amorphous Ga-Zn oxide (Ga:Zn = 2:1), O atom (bonded to 2 Ga and 2 Zn at 1.87 to 2.14 Å), defect-free, quenched sample 7 by r²SCAN (remark: such values missed their lab check; a learned potential made the glass) -> electric quadrupole coupling constant C_Q of the O-17 nucleus 2.58 MHz, quadrupolar asymmetry 0.17
amorphous In-Ga oxide (In:Ga = 1:1), O atom (bonded to 1 In and 2 Ga; to 2 In and 2 Ga without the defect; 2.46 Å from the defect) at an O vacancy holding one H (charge +1; as H on metal; the missing O was bonded to 1 In and 2 Ga; nearest metals Ga at 1.9 Å, In at 2.3 Å, Ga at 2.8 Å, In at 3.5 Å and In at 3.6 Å) by r²SCAN (remark: such values missed their lab check; a learned potential made the glass) -> electric quadrupole coupling constant C_Q of the O-17 nucleus 5.39 MHz, quadrupolar asymmetry 0.57
amorphous indium gallium oxide with an atomic In:Ga ratio of 1:2, O atom (bonded to 1 In and 2 Ga; 2.04 Å from the defect) at interstitial H (charge +1; as a hydroxyl; nearest metals Ga at 2.4 Å, In at 2.6 Å, In at 2.7 Å, In at 3.0 Å and Ga at 3.1 Å) by LAK on r²SCAN geometries (remark: such values missed their lab check; a learned potential made the glass) -> electric quadrupole coupling constant C_Q of the O-17 nucleus 4.34 MHz
amorphous indium zinc oxide with an atomic In:Zn ratio of 1:5, O atom (bonded to 4 Zn at 1.97 to 2.03 Å), sample 3, generated by quenching, no defect introduced by r²SCAN (remark: such values missed their lab check; a learned potential made the glass) -> electric quadrupole coupling constant C_Q of the O-17 nucleus -2.26 MHz, quadrupolar asymmetry 0.56
melt-quenched amorphous InGaZnO4 (quench rate 270 K/ps), O atom (bonded to 2 In and 2 Zn; 3.06 Å from the defect) at an O vacancy with one H 2.7 Å away (charge -1; as H on metal; the missing O was bonded to 1 In, 1 Ga and 1 Zn; the metals nearest to the vacant site are In at 1.3 Å, Ga at 1.6 Å, Zn at 2.7 Å, In at 3.1 Å and Ga at 3.4 Å) by r²SCAN (remark: such values missed their lab check; a learned potential made the glass; metals trap two of the electrons, and in HSE06 such forms are almost never as stable as charge +1; the sign means little, as η is near 1) -> electric quadrupole coupling constant C_Q of the O-17 nucleus 1.96 MHz, quadrupolar asymmetry 0.93
amorphous indium gallium oxide with an atomic In:Ga ratio of 2:1, O atom (bonded to 2 In and 1 Ga at 1.83 to 2.14 Å), sample 4, generated by quenching, no defect introduced by r²SCAN (remark: such values missed their lab check; a learned potential made the glass) -> electric quadrupole coupling constant C_Q of the O-17 nucleus 5.51 MHz, quadrupolar asymmetry 0.66
amorphous In-Ga-Zn-O (In:Ga:Zn = 3:1:1), O atom (bonded to 3 In and 1 Zn; 3.81 Å from the defect) at interstitial H (charge -1; as a hydroxyl; nearest metals Zn at 2.3 Å, In at 2.5 Å, Zn at 2.5 Å, In at 2.7 Å and In at 3.0 Å) by LAK on r²SCAN geometries (remark: such values missed their lab check; a learned potential made the glass; metals trap two of the electrons, and in HSE06 such forms are almost never as stable as charge +1) -> electric quadrupole coupling constant C_Q of the O-17 nucleus 1.60 MHz
amorphous In-Ga-Zn-O (In:Ga:Zn = 1:2:1), O atom (bonded to 1 In, 1 Ga and 1 Zn; 3.03 Å from the defect) at an O vacancy (charge +2; the missing O was bonded to 1 In and 2 Ga; nearest metals In at 2.4 Å, Ga at 2.4 Å, Zn at 2.7 Å, Zn at 2.8 Å and Zn at 3.0 Å) by r²SCAN (remark: such values missed their lab check; a learned potential made the glass) -> electric quadrupole coupling constant C_Q of the O-17 nucleus 5.42 MHz, quadrupolar asymmetry 0.29
amorphous indium zinc oxide with an atomic In:Zn ratio of 2:1, O atom (bonded to 3 In and 1 Zn; 3.81 Å from the defect) at an O vacancy holding two H (charge 0; as two H on metals; the missing O was bonded to 4 In; nearest metals In at 1.7 Å, In at 2.4 Å, In at 2.4 Å, In at 2.8 Å and Zn at 3.7 Å) by r²SCAN (remark: such values missed their lab check; a learned potential made the glass; includes a lasting rearrangement of the glass) -> electric quadrupole coupling constant C_Q of the O-17 nucleus 2.07 MHz, quadrupolar asymmetry 0.40
amorphous In-Ga-Zn-O (In:Ga:Zn = 2:3:1), O atom (bonded to 1 In and 2 Ga; 3.21 Å from the defect) at an O vacancy (charge 0; the missing O was bonded to 1 In and 2 Ga; nearest metals In at 1.3 Å, Ga at 1.8 Å, Ga at 2.4 Å, In at 3.3 Å and Zn at 3.5 Å) by HSE06 on r²SCAN geometries (remark: such values missed their lab check; a learned potential made the glass) -> electric quadrupole coupling constant C_Q of the O-17 nucleus 4.74 MHz
amorphous gallium zinc oxide with an atomic Ga:Zn ratio of 1:2, O atom (bonded to 1 Ga and 3 Zn at 1.92 to 2.07 Å), sample 6, generated by quenching, no defect introduced by HSE06 on r²SCAN geometries (remark: such values missed their lab check; a learned potential made the glass) -> electric quadrupole coupling constant C_Q of the O-17 nucleus -2.23 MHz
amorphous indium gallium oxide with an atomic In:Ga ratio of 1:5, O atom (bonded to 1 In and 2 Ga at 1.80 to 2.07 Å), sample 8, generated by quenching, no defect introduced by r²SCAN (remark: such values missed their lab check; a learned potential made the glass) -> electric quadrupole coupling constant C_Q of the O-17 nucleus 4.97 MHz, quadrupolar asymmetry 0.36
amorphous In-Ga-Zn oxide (In:Ga:Zn = 1:3:2), O atom (bonded to 1 In, 1 Ga and 2 Zn; 2.93 Å from the defect) at interstitial H (charge -1; as a hydroxyl; nearest metals Ga at 2.4 Å, Zn at 2.4 Å, In at 2.7 Å, Ga at 3.0 Å and Ga at 3.0 Å) by LAK on r²SCAN geometries (remark: such values missed their lab check; a learned potential made the glass; metals trap two of the electrons, and in HSE06 such forms are almost never as stable as charge +1) -> electric quadrupole coupling constant C_Q of the O-17 nucleus 3.43 MHz
amorphous In-Ga-Zn-O (In:Ga:Zn = 1:4:1), O atom (bonded to 3 Ga at 1.86 to 1.96 Å), sample 5, generated by quenching, no defect introduced by r²SCAN (remark: such values missed their lab check; a learned potential made the glass) -> electric quadrupole coupling constant C_Q of the O-17 nucleus 6.09 MHz, quadrupolar asymmetry 0.56
amorphous In-Ga-Zn-O (In:Ga:Zn = 1:1:2), O atom (bonded to 2 In, 1 Ga and 1 Zn; 3.75 Å from the defect) at interstitial H (charge -1; as a hydroxyl; nearest metals Zn at 2.4 Å, Zn at 2.4 Å, Zn at 2.5 Å, Zn at 2.8 Å and In at 2.9 Å) by LAK on r²SCAN geometries (remark: such values missed their lab check; a learned potential made the glass; it may ionize in a larger cell; metals trap two of the electrons, and in HSE06 such forms are almost never as stable as charge +1; includes a lasting rearrangement of the glass) -> electric quadrupole coupling constant C_Q of the O-17 nucleus 2.69 MHz
amorphous In-Ga oxide (In:Ga = 3:1), O atom (bonded to 3 In and 1 Ga; 3.40 Å from the defect) at interstitial H (charge -1; as H on metal; nearest metals In at 1.8 Å, In at 1.9 Å, Ga at 2.8 Å, In at 3.1 Å and In at 3.4 Å) by r²SCAN (remark: such values missed their lab check; a learned potential made the glass; usually not the lowest form at this charge) -> electric quadrupole coupling constant C_Q of the O-17 nucleus -2.41 MHz, quadrupolar asymmetry 0.07
amorphous In-Ga-Zn-O (In:Ga:Zn = 2:1:3), O atom (bonded to 2 In, 1 Ga and 1 Zn; to 2 In, 1 Ga and 2 Zn without the defect; 2.90 Å from the defect) at an O vacancy (charge 0; the missing O was bonded to 3 In and 1 Zn; nearest metals Zn at 1.9 Å, In at 1.9 Å, In at 2.1 Å, In at 2.3 Å and Ga at 3.3 Å) by LAK on r²SCAN geometries (remark: such values missed their lab check; a learned potential made the glass) -> electric quadrupole coupling constant C_Q of the O-17 nucleus -2.17 MHz
amorphous In-Ga-Zn-O (In:Ga:Zn = 2:1:2), O atom (bonded to 1 In, 1 Ga and 2 Zn at 1.87 to 2.19 Å), sample 7, generated by quenching, no defect introduced by HSE06 on r²SCAN geometries (remark: such values missed their lab check; a learned potential made the glass) -> electric quadrupole coupling constant C_Q of the O-17 nucleus 2.25 MHz
amorphous In-Ga-Zn-O (In:Ga:Zn = 5:1:6), O atom (bonded to 1 In and 2 Zn; to 1 In and 3 Zn without the defect; 2.79 Å from the defect) at an O vacancy (charge 0; the missing O was bonded to 2 In and 1 Ga; nearest metals In at 1.6 Å, Ga at 1.7 Å, In at 2.4 Å, Zn at 3.3 Å and In at 3.6 Å) by LAK on r²SCAN geometries (remark: such values missed their lab check; a learned potential made the glass; it may ionize in a larger cell) -> electric quadrupole coupling constant C_Q of the O-17 nucleus 2.62 MHz
amorphous gallium zinc oxide with an atomic Ga:Zn ratio of 1:1, O atom (bonded to 2 Ga and 1 Zn at 1.80 to 1.95 Å), sample 4, generated by quenching, no defect introduced by HSE06 on r²SCAN geometries (remark: such values missed their lab check; a learned potential made the glass; the sign means little, as η is near 1) -> electric quadrupole coupling constant C_Q of the O-17 nucleus 4.81 MHz
non-crystalline In2O3, O atom (bonded to 4 In; 3.74 Å from the defect) at interstitial H (charge -1; as a hydroxyl; nearest metals In at 2.5 Å, In at 2.6 Å, In at 2.7 Å, In at 2.8 Å and In at 2.9 Å) by HSE06 on r²SCAN geometries (remark: such values missed their lab check; a learned potential made the glass; it may ionize in a larger cell; metals trap two of the electrons, and in HSE06 such forms are almost never as stable as charge +1; includes a lasting rearrangement of the glass) -> electric quadrupole coupling constant C_Q of the O-17 nucleus 2.53 MHz
amorphous indium zinc oxide with an atomic In:Zn ratio of 1:1, O atom (bonded to 2 In and 2 Zn; 2.84 Å from the defect) at an O vacancy holding one H (charge -1; as H on metal; the missing O was bonded to 1 In and 2 Zn; nearest metals Zn at 1.7 Å, Zn at 1.9 Å, In at 2.1 Å, Zn at 3.3 Å and Zn at 3.5 Å) by r²SCAN (remark: such values missed their lab check; a learned potential made the glass; it may ionize in a larger cell; metals trap two of the electrons, and in HSE06 such forms are almost never as stable as charge +1) -> electric quadrupole coupling constant C_Q of the O-17 nucleus -1.23 MHz, quadrupolar asymmetry 0.38
amorphous indium zinc oxide with an atomic In:Zn ratio of 5:1, O atom (bonded to 3 In at 2.16 to 2.18 Å), sample 5, generated by quenching, no defect introduced by r²SCAN (remark: such values missed their lab check; a learned potential made the glass) -> electric quadrupole coupling constant C_Q of the O-17 nucleus 5.30 MHz, quadrupolar asymmetry 0.55
amorphous In-Ga-Zn oxide (In:Ga:Zn = 3:1:2), O atom (bonded to 2 In and 2 Zn; 3.75 Å from the defect) at an O vacancy holding two H (charge 0; as two H on metals; the missing O was bonded to 4 In; nearest metals In at 2.1 Å, In at 2.2 Å, In at 2.5 Å, In at 2.5 Å and Ga at 3.6 Å) by LAK on r²SCAN geometries (remark: such values missed their lab check; a learned potential made the glass) -> electric quadrupole coupling constant C_Q of the O-17 nucleus 2.47 MHz